## C₂₂F₁₄ (P2₁/c, no. 14), -3% isotropic strain within the (010) plane
HSE12 results
electron effective mass m*: 2.68 m_0

## Pb3CdSSe3 (Imm2)
r2SCAN meta-GGA results
electron effective mass m*: 0.42 m_0

## C₆H₁₈AlCl₃N₂ (Pnma, no. 62), uniaxial [100] strain of +2%, laterally clamped
HSE06+D3 results
electron effective mass m*: 1.12 m_0

## indium oxide In₂O₃ (C2/m, no. 12), +3% isotropic strain within the (001) plane
DFT (PBEsol) results
electron effective mass m*: 0.13 m_0
experiment: unstrained In2O3 (cubic, Ia-3): electron mass 0.3 m_e

## lanthanum gallium tin oxide La₃Ga₅SnO₁₄ (P321, no. 150), -3% isotropic strain within the (0001) plane
DFT (PBEsol) results
electron effective mass m*: 0.40 m_0

## potassium zirconium fluoride K₂ZrF₆ (P6̄2m, no. 189)
mBEEF results
remark: doubtful
electron effective mass m*: 2.79 m_0

## AgMgPS₂O₂ (C2, no. 5)
LAK results
electron effective mass m*: 0.40 m_0

## Cd₃S₂Te (Cm, no. 8), +1.5% isotropic strain within the (001) plane
r2SCAN meta-GGA results
electron effective mass m*: 0.12 m_0

## Ba₂Sr₂SiGe (P4̄m2, no. 115)
r2SCAN meta-GGA results
remark: doubtful
electron effective mass m*: 1.11 m_0

## MgZnBi4Se8 (R3m)
r2SCAN meta-GGA results
electron effective mass m*: 0.29 m_0

## K₂HgSiTe₄ (I4̄2m, no. 121), under uniaxial strain of +0.75% in the [001] direction
MVS results
electron effective mass m*: 0.38 m_0

## SiO₂ (P2₁2₁2₁, no. 19), +1% isotropic strain within the (010) plane
r2SCAN meta-GGA results
electron effective mass m*: 0.54 m_0
experiment: SiO2 (amorphous): electron mass 0.5 m_e (film, tunnelling effective mass, thermally grown thin oxide, Fowler-Nordheim tunnelling)

## Cs₂Sr₂AsSb (P4mm, no. 99)
DFT (PBEsol) results
electron effective mass m*: 0.21 m_0

## C17H15NO4 (P1)
HSE06+D3(BJ) results
electron effective mass m*: 4.02 m_0

## lithium scandium hafnium oxide LiScHf₂O₆ (R3, no. 146)
DFT (PBEsol) results
electron effective mass m*: 1.63 m_0

## MgAgAs-type TiPtGe, +1.2% isotropic strain within the (110) plane
MS2 results
remark: doubtful
electron effective mass m*: 0.57 m_0

## C4H5N3O2 (P1), at 4 GPa
HSE06+D3 results
remark: doubtful
electron effective mass m*: 2.47 m_0

## indium gallium aluminum phosphide In₃Ga₂AlP₆ (Pm, no. 6)
PBEsol+D3 results
electron effective mass m*: 0.10 m_0

## potassium aluminum gallium sulfide K₂AlGaS₄ (C2, no. 5), at the lattice parameters of Rb₂AlGaS₄
r2SCAN meta-GGA results
remark: doubtful: this method may have relaxed the cell to another structure than the given one
electron effective mass m*: 0.41 m_0

## Li₃Y₃Pd₂PtSi₃ (Imm2, no. 44)
revTPSS results
remark: doubtful
electron effective mass m*: 0.72 m_0

## Ag₃AsS₄ (I4̄2m, no. 121)
TASK results
electron effective mass m*: 0.24 m_0

## cadmium zinc selenide Cd₃ZnSe₄ (P4̄3m, no. 215), at the lattice parameters of Cd₃ZnS₄
DFT-LDA results
electron effective mass m*: 0.07 m_0

## magnesium cadmium selenide Mg₃Cd₄Se₇ (R3m, no. 160), at the lattice parameters of Mg₃Zn₄Se₇
HLE16 results
electron effective mass m*: 0.28 m_0

## magnesium cadmium oxide Mg₃CdO₄ (Cmmm, no. 65)
r²SCAN+rVV10 results
electron effective mass m*: 0.31 m_0